{"formula": "SnSi2O6", "sg": "C222", "case": "on the lattice of GeSi2O6", "xc": "r²SCAN+rVV10", "remark": "doubtful", "harmonic mean of the directional hole effective masses [m₀]": 2.018}